- diamond cubic Si (Fd-3m), Zn on Si's site next to interstitial Cr, net spin 4 μB at charge 0 and 5 μB at charge -1: r²SCAN (remark: such values missed their lab check) lattice relaxation energy in charge state 0, starting from the relaxed structure of charge state -1 0.07 eV, Huang–Rhys factor for lattice relaxation after the charge-state change -1 → 0, evaluated in charge state 0 3.3, effective harmonic phonon energy of the q = 0 potential energy curve in the 0/-1 configuration coordinate diagram 20 meV, lattice relaxation energy in charge state -1, starting from the relaxed structure of charge state 0 0.07 eV, Huang–Rhys factor for lattice relaxation after the charge-state change 0 → -1, evaluated in charge state -1 3.3, effective harmonic phonon energy of the q = -1 potential energy curve in the 0/-1 configuration coordinate diagram 21 meV
- HfZrO4 (Pc), vacancy of O next to interstitial H, on the O site with 1 Hf + 2 Zr neighbours at a mean 2.11 Å, net spin 1 μB at charge -2 and 0 μB at charge -3: HSE (remark: such values missed their lab check) lattice relaxation energy in charge state -2, starting from the relaxed structure of charge state -3 1.03 eV, Huang–Rhys factor for lattice relaxation after the charge-state change -3 → -2, evaluated in charge state -2 38, effective harmonic phonon energy of the q = -2 potential energy curve in the -2/-3 configuration coordinate diagram 22 meV, lattice relaxation energy in charge state -3, starting from the relaxed structure of charge state -2 0.79 eV, Huang–Rhys factor for lattice relaxation after the charge-state change -2 → -3, evaluated in charge state -3 28, effective harmonic phonon energy of the q = -3 potential energy curve in the -2/-3 configuration coordinate diagram 20 meV
- monoclinic HfO2 (P21/c), interstitial Fe, net spin 4 μB at charge +2 and 3 μB at charge +1: r²SCAN (remark: the spin is unsure; a lower electronic state was found; such values missed their lab check) lattice relaxation energy in charge state +2, starting from the relaxed structure of charge state +1 0.88 eV, Huang–Rhys factor for lattice relaxation after the charge-state change +1 → +2, evaluated in charge state +2 20, effective harmonic phonon energy of the q = +2 potential energy curve in the +2/+1 configuration coordinate diagram 35 meV, lattice relaxation energy in charge state +1, starting from the relaxed structure of charge state +2 0.86 eV, Huang–Rhys factor for lattice relaxation after the charge-state change +2 → +1, evaluated in charge state +1 20, effective harmonic phonon energy of the q = +1 potential energy curve in the +2/+1 configuration coordinate diagram 34 meV
- ceria (CeO2) (No. 225), substitutional Sc on the Ce site (ScCe), net spin 1 μB at charge 0 and 0 μB at charge -1: HISS (remark: such values missed their lab check) lattice relaxation energy in charge state 0, starting from the relaxed structure of charge state -1 1.26 eV, Huang–Rhys factor for lattice relaxation after the charge-state change -1 → 0, evaluated in charge state 0 45, effective harmonic phonon energy of the q = 0 potential energy curve in the 0/-1 configuration coordinate diagram 25 meV, lattice relaxation energy in charge state -1, starting from the relaxed structure of charge state 0 1.62 eV, Huang–Rhys factor for lattice relaxation after the charge-state change 0 → -1, evaluated in charge state -1 54, effective harmonic phonon energy of the q = -1 potential energy curve in the 0/-1 configuration coordinate diagram 28 meV
- BN (No. 216), N vacancy (VN), net spin 0 μB at charge +3 and 1 μB at charge +2: HSE (remark: such values missed their lab check) lattice relaxation energy in charge state +3, starting from the relaxed structure of charge state +2 0.93 eV, Huang–Rhys factor for lattice relaxation after the charge-state change +2 → +3, evaluated in charge state +3 9.4, effective harmonic phonon energy of the q = +3 potential energy curve in the +3/+2 configuration coordinate diagram 92 meV, lattice relaxation energy in charge state +2, starting from the relaxed structure of charge state +3 0.90 eV, Huang–Rhys factor for lattice relaxation after the charge-state change +3 → +2, evaluated in charge state +2 9.1, effective harmonic phonon energy of the q = +2 potential energy curve in the +3/+2 configuration coordinate diagram 91 meV
- hafnon (HfSiO4), substitutional F on the O site (FO), net spin 0 μB at charge +1 and 1 μB at charge 0: r²SCAN (remark: one charge is never the lowest (negative U); from an extrapolated curve; such values missed their lab check) lattice relaxation energy in charge state 0, starting from the relaxed structure of charge state +1 2.18 eV
- InP, substitutional Rh on the In site (RhIn), net spin 2 μB at charge 0 and 3 μB at charge -1: HSE (remark: the spin is unsure; such values missed their lab check) lattice relaxation energy in charge state 0, starting from the relaxed structure of charge state -1 0.19 eV, Huang–Rhys factor for lattice relaxation after the charge-state change -1 → 0, evaluated in charge state 0 12, effective harmonic phonon energy of the q = 0 potential energy curve in the 0/-1 configuration coordinate diagram 15 meV, lattice relaxation energy in charge state -1, starting from the relaxed structure of charge state 0 0.20 eV, Huang–Rhys factor for lattice relaxation after the charge-state change 0 → -1, evaluated in charge state -1 12, effective harmonic phonon energy of the q = -1 potential energy curve in the 0/-1 configuration coordinate diagram 15 meV
- AlN, substitutional Tc on the Al site (TcAl), net spin 1 μB at charge +1 and 0 μB at charge 0: HSE (remark: such values missed their lab check) lattice relaxation energy in charge state +1, starting from the relaxed structure of charge state 0 0.69 eV, Huang–Rhys factor for lattice relaxation after the charge-state change 0 → +1, evaluated in charge state +1 12, effective harmonic phonon energy of the q = +1 potential energy curve in the +1/0 configuration coordinate diagram 47 meV, lattice relaxation energy in charge state 0, starting from the relaxed structure of charge state +1 0.68 eV, Huang–Rhys factor for lattice relaxation after the charge-state change +1 → 0, evaluated in charge state 0 12, effective harmonic phonon energy of the q = 0 potential energy curve in the +1/0 configuration coordinate diagram 46 meV
- cubic Sc2O3 (No. 206), substitutional Mg on the Sc site (MgSc), on the Sc site with 6 O neighbours at a mean 2.12 Å, net spin 1 μB at charge 0 and 0 μB at charge -1, in a metastable form at charge -1: HISS (remark: the same atoms are lower as another defect; such values missed their lab check) lattice relaxation energy in charge state 0, starting from the relaxed structure of charge state -1 1.35 eV, Huang–Rhys factor for lattice relaxation after the charge-state change -1 → 0, evaluated in charge state 0 28, effective harmonic phonon energy of the q = 0 potential energy curve in the 0/-1 configuration coordinate diagram 44 meV, lattice relaxation energy in charge state -1, starting from the relaxed structure of charge state 0 1.54 eV, Huang–Rhys factor for lattice relaxation after the charge-state change 0 → -1, evaluated in charge state -1 30, effective harmonic phonon energy of the q = -1 potential energy curve in the 0/-1 configuration coordinate diagram 47 meV
- rutile TiO2, substitutional Ir on the Ti site (IrTi), net spin 0 μB at charge -1 and 1 μB at charge -2: HISS (remark: depends on the cell's size; such values missed their lab check) lattice relaxation energy in charge state -1, starting from the relaxed structure of charge state -2 1.08 eV, Huang–Rhys factor for lattice relaxation after the charge-state change -2 → -1, evaluated in charge state -1 16, effective harmonic phonon energy of the q = -1 potential energy curve in the -1/-2 configuration coordinate diagram 61 meV, effective harmonic phonon energy of the q = -2 potential energy curve in the -1/-2 configuration coordinate diagram 57 meV
- monoclinic ZrO2 (P21/c), As on O's site, on the O site with 3 Zr neighbours at a mean 2.09 Å, net spin 1 μB at charge 0 and 0 μB at charge -1: DD-r²SCAN (remark: it has rearranged away from the named sites; one charge is never the lowest (negative U); such values missed their lab check) lattice relaxation energy in charge state 0, starting from the relaxed structure of charge state -1 0.90 eV, Huang–Rhys factor for lattice relaxation after the charge-state change -1 → 0, evaluated in charge state 0 22, effective harmonic phonon energy of the q = 0 potential energy curve in the 0/-1 configuration coordinate diagram 33 meV, lattice relaxation energy in charge state -1, starting from the relaxed structure of charge state 0 0.92 eV, Huang–Rhys factor for lattice relaxation after the charge-state change 0 → -1, evaluated in charge state -1 22, effective harmonic phonon energy of the q = -1 potential energy curve in the 0/-1 configuration coordinate diagram 35 meV
- beta-Ga2O3 (No. 12), O vacancy adjacent to substitutional Zr on the Ga site (VO–ZrGa), on the Ga site with 6 O neighbours at a mean 2.00 Å and the O site with 3 Ga neighbours at a mean 1.87 Å, net spin 0 μB at charge +1 and 1 μB at charge 0: HSE (remark: the pair isn't bound at some charges; from an extrapolated curve; such values missed their lab check) lattice relaxation energy in charge state 0, starting from the relaxed structure of charge state +1 1.37 eV, Huang–Rhys factor for lattice relaxation after the charge-state change +1 → 0, evaluated in charge state 0 46